Calculated properties

diamond cubic Si in Fd-3m, interstitial Sc, charge 0, spin 3/2, about Td symmetry, nucleus: Si with 4 Si at 2.32 to 2.35 Å, 4.82 Å from the atom with the most spin, mean of 4 alike by r2SCAN on HSE06 geometries (remark: the ground state is unsure; sensitive to the k-mesh; the isotropic part lacks core polarization) -> A$_{iso}$(²⁹Si) -6.61 MHz, axial component b of the ²⁹Si hyperfine tensor (A∥ = a + 2b) 0.21 MHz
hydroxylated m-ZrO$_2$(-111), bridging OH coverage 4.5 nm⁻², reaction C4H9O2* + H* → C4H10O2 at a full inhibitor layer of butanal (bound by butanal + H* → C4H9O*; 3.0 per nm²), 1.33 nm² supercell by r2SCAN+rVV10 (remark: the reference surface relaxed to a lower form) -> Bader charge on the reacting H atom in the transition state 0.61 e
amorphous InGaZnO4 of low density (5.24 g/cm³), O atom (bonded to 1 In, 1 Ga and 1 Zn; 3.08 Å from the defect) at an O vacancy holding one H (charge -1; as H on metal; the missing O was bonded to 1 Ga and 2 Zn; nearest metals Zn at 1.6 Å, Ga at 1.7 Å, Zn at 2.1 Å, Zn at 2.8 Å and Zn at 3.7 Å) by DFT-r2SCAN (remark: not checked against measurements; a learned potential made the glass; it may ionize in a larger cell; metals trap two of the electrons, and in HSE06 such forms are almost never as stable as charge +1; without the cell's charged background, about 0.2 eV higher per unit of positive charge; with the core hole its sign may differ) -> initial-state chemical shift of the O 1s binding energy from its mean in the defect-free film -0.44 eV, O 1s binding energy shift in the initial-state approximation, relative to the same atom without the defect 0.02 eV
gas-phase reaction RuI2 → RuI + I by ωB97M(2)//PBE0-D3(BJ) (remark: not checked against measurements; spin-orbit coupling is treated only roughly) -> bond strength as the dissociation enthalpy at T = 298 K 266.2 kJ mol⁻¹